{"compound": "bare (001) face of TiSi2 in the C54 structure (Strukturbericht notation)", "system": "reaction MoCp2H2 → C10H11Mo* + H* (by C-H scission, with further changes of bonds; MoCp2H2 = bis(cyclopentadienyl)dihydridomolybdenum), 1.57 nm² of surface per supercell", "method": "rev-vdW-DF2//r2SCAN+rVV10", "remark": "not checked against measurements; other bonds change too; the slab has a lower form", "adsorbed-product state energy with respect to the isolated reactants [eV]": -2.34}